F segregated to the coincidence interface between Ru(0001) and TiN(001), site of lowest segregation energy, one solute atom per 1.01 nm², near-coincidence match of 16:11 surface cells, in-plane rotation 4.3°, misfit accommodated by straining TiN 3.1% and -0.2% by r2SCAN (remark: an idealized interface, with no sites tried inside the TiN) -> shortest F-Ti distance from the solute 1.94 Å, shortest F-Ru distance from the solute 2.53 Å, Bader charge of the F solute -0.78 e, Voronoi volume of the F solute 13.8 Å³